With transition-state theory on r2SCAN+rVV10, we obtain for the reaction N-H* + Ru(EtCp)(dmpd) → N-Ru(dmpd)* + EtCpH (Ru(EtCp)(dmpd) = (2,4-dimethylpentadienyl)(ethylcyclopentadienyl)ruthenium) at a full inhibitor layer of butanal (bound by butanal → C4H8O*; 0.9 per nm²) on amorphous Si₃N₄ with 4.3×10¹⁴ cm⁻² NH₂ and 4.3×10¹⁴ cm⁻² NH (cell footprint 1.16 nm², gas pressure set to 10 Pa) (remark: not checked against measurements; crowded by its periodic images; its edge-sharing tetrahedra may be unusually reactive; one patch of a glass that a learned potential made; the slab has a lower form; with estimated vibrations) a log10(r_net / s⁻¹) per site at 150 °C, competing reactions neglected of -19.0, a log10(r_net / s⁻¹) per site at 250 °C, competing reactions neglected of -14.6 and a log10(r_net / s⁻¹) per site at 350 °C, competing reactions neglected of -11.7.

With transition-state theory on r2SCAN+rVV10, we obtain for the reaction [C4H9S]* + Hf(NMe2)4 → NMe2* + [C4H9S]Hf(NMe2)3 (Hf(NMe2)4 = tetrakis(dimethylamido)hafnium) at a full inhibitor layer of butanethiol (bound by BuSH + OH* → C4H9S* + H2O; 5.5 per nm²) on hydroxylated wz-ZnO(0001) slab with a bridging OH surface density of 5.6 nm⁻² (cell footprint 1.44 nm², gas pressure set to 10 Pa) (remark: not checked against measurements; from a constrained structure, not a true saddle; the final products' energy is unknown; the polar slab has an unscreened field; with estimated vibrations) a log10(r_net / s⁻¹) per site at 150 °C, competing reactions neglected of -79.5, a log10(r_net / s⁻¹) per site at 250 °C, competing reactions neglected of -65.7 and a log10(r_net / s⁻¹) per site at 350 °C, competing reactions neglected of -56.4.